According to r²SCAN, Na3Cu2SbO6 (C2/m, #12) has a heat of formation of -1.46 eV/atom.
According to r²SCAN+rVV10, BiAl4Se5 (Amm2) has a mean atomic volume of 26.2 Å3/atom.
According to GGA-PBE, LiAl2B2 (R-3m, #166) has a calculated E_gap of 0.00 eV.
According to r²SCAN, Ti4Ni3 (P6/mmm, #191) has a decomposition energy (negative if stable) of 30 meV/atom and a Fermi-level density of states of 0.90 per eV per atom.
According to r²SCAN, PrNiO3 (Pnma, #62) (remark: 4f moments left out) has a net magnetization of 0.00 μ_B/atom.
According to r²SCAN+U fit to orders, NiCoF6 (P21/c, #14) has a Curie-Weiss temperature from energy mapping of -319 K.
According to r²SCAN+rVV10, Li2PdTe (Fm-3m, #225) has a heat of formation of -0.64 eV/atom.
At the HSE level, AlBSO6 (P1, #1) shows a net magnetization of 0.00 μ_B/atom.